Within revPBE+D3, KNa (Pm-3m) (remark: doubtful) is found to have a ΔE_mix vs. Im-3m K and Im-3m Na of 23.98 meV atom⁻¹.